| Crystal | Symmetry | System | Theory | Remark | Result |
|---|---|---|---|---|---|
| ordered Sc<sub>0.8</sub>Ga<sub>0.2</sub>N(010) | #71 | film 8.9 angstroms in thickness | DFT (r2SCAN) | - | calculated band gap 0.97 eV |
| V<sub>2</sub>Mo<sub>7</sub> | #164 | neutral N interstitial (N<sub>i</sub>), Mo-rich environment, 36 atoms per supercell | DFT (r2SCAN) | doubtful | defect formation energy -0.40 eV |
| Mg2TaPd9 | P4/mmm | neutral H interstitial, 24-atom cell, from the pure elements | DFT (r2SCAN) | - | defect formation energy -0.52 eV |
| Ta<sub>5</sub>W<sub>6</sub>Mo(001) | #71 | film 13.5 angstroms in thickness | EAM (force field) | - | surface energy 2.25 J/m² |
| NiCu<sub>2</sub>Al<sub>4</sub> | #139 | neutral Al-on-Ni antisite (Al<sub>Ni</sub>), supercell of 28 atoms | DFT (r2SCAN) | - | mean outward shift of the defect site's first shell of neighbours 0.117 Å; largest shift of a host atom 0.141 Å |
| ordered W<sub>0.5</sub>Mo<sub>0.5</sub>SeTe | #164 | Br substituting for Te (Br<sub>Te</sub>) (site 2 of 2), substituted fraction x = 1/16 | rVV10 | - | substitution energy -0.19 eV |
| NiAs-type SnCu | #194 | Ga substituting for Sn (Ga<sub>Sn</sub>), substituted fraction x = 1/16 | r2SCAN+SOC | - | substitution energy 0.00 eV |
| Zr<sub>3</sub>Zn<sub>3</sub>N | #227 | - | PET-OMat-S (machine-learned potential) | - | energy of formation -0.79 eV per atom |
| V<sub>16</sub>ON | #65 | - | DFT (r2SCAN) | - | bulk modulus 213 GPa |
| KCa<sub>2</sub>BiO<sub>5</sub> | #71 | - | r2SCAN+D4 | - | mean electron mass 0.60 electron masses |
| Sr2VN3 | C2/c | (001) surface, 18.3 Å film | DFT (r2SCAN) | - | ionization potential 3.98 eV |
| Ti<sub>3</sub>Mo<sub>2</sub>Pt(110) | #123 | film 4.4 angstroms in thickness | hybrid DFT (HSE06) | - | density of states within about 0.2 eV of the Fermi level 1.050 states/eV per atom |
| W<sub>3</sub>CrCN<sub>3</sub> | #156 | neutral H interstitial (H<sub>i</sub>), pure-element reservoirs, 32-atom supercell | vdW-DF-cx | doubtful: it includes the strain energy of another functional's geometry | defect formation energy 0.99 eV |
| RuZnO<sub>4</sub> | #13 | - | DFT (r2SCAN) | - | shortest distance between two atoms 1.810 Å |
| MgPtIn<sub>4</sub>(100) | #140 | film 10.3 angstroms in thickness | DFT-PBEsol | - | surface energy 0.76 J/m² |
| ScIn | #123 | neutral Sc-site vacancy (V<sub>Sc</sub>), supercell of 32 atoms | hybrid DFT (HSE06) | - | density of states within about 0.4 eV of the Fermi level 0.583 states/eV per atom |